Computed values

Calculations on the reaction Co(iPr-amd)2(g) + 12 H2O2(g) → Co(s) + 12 CO2(g) + 4 HCN(g) + 27 H2(g) (iPr-amd: N,N'-diisopropylacetamidinate) with ωB97M(2) with measured sublimation enthalpies (remark: the same calculation in ωB97M-V missed its lab check) yield an enthalpy change of the reaction at 298 K of -25.05 eV.